| formula | space group | system | method | remark | result |
|---|---|---|---|---|---|
| cubic copper | Fm-3m | under (001)[110] shear, all other stress components relaxed | DFT (r2SCAN) | not checked against measurements; in r2SCAN an instability sets in before the peak | γ_eng at τ_peak 21 % |
| methyl-terminated amorphous SiO2 with residual OH (2.8 Si-CH3 and 1.4 OH per nm²), a model of SiOCH | - | reaction O-H* + Ru(tmm)(CO)3 → O-Ru(CO)3(tmm·H)* (Ru(tmm)(CO)3 = tricarbonyl(trimethylenemethane)ruthenium) at a full inhibitor layer of butanoic acid (bound by nPrCOOH + OH* → C4H7O2* + H2O; 0.7 per nm²), lateral cell area: 1.45 nm² | HSE06-D3(BJ)//r2SCAN+rVV10 | not checked against measurements; one patch of a glass that a learned potential made; the slab may have a lower form | ETS − E(separated reactants) 2.13 eV; ΔE‡ (from the adsorbed state) 2.77 eV; inhibitor-induced shift in transition-state energy (inhibited minus uninhibited surface, each at its best site) 1.70 eV; reaction energy to the adsorbed products, relative to the separated reactants 1.17 eV |
| a-GaZnO (Ga:Zn = 5:1) | - | Ga atom (bonded to 5 O; 3.55 Å from the defect) at interstitial H (charge -1; as a hydroxyl; nearest metals Ga at 2.6 Å, Zn at 2.7 Å, Ga at 3.1 Å, Ga at 3.2 Å and Ga at 3.3 Å) | DFT (r2SCAN) | not checked against measurements; a learned potential made the glass; metals trap two of the electrons, and in HSE06 such forms are almost never as stable as charge +1; includes a lasting rearrangement of the glass; without the cell's charged background, about 0.2 eV higher per unit of positive charge; with the core hole its sign may differ | Ga 1s binding energy shift in the initial-state approximation, relative to the Ga mean in the pristine film 0.35 eV; initial-state gallium 1s core-electron binding energy minus that of the same atom without the defect -0.17 eV |
| Ti(cyclo[CCHCHCHCH])(N(CH3)2)3 adsorbed on Si-terminated C54-TiSi2(111) | - | - | RPBE//rev-vdW-DF2 | the same calculation in rev-vdW-DF2 missed its lab check; the surface itself rearranges | ΔE_form (ref. Ti(s), CH4(g), NH3(g), H2(g)) 12.84 eV |